Computed values

With HSE06, we obtain for full-Heusler Ba2AuSb (+3% biaxial strain in the (001) plane) a calculated smallest direct gap of 1.340 eV.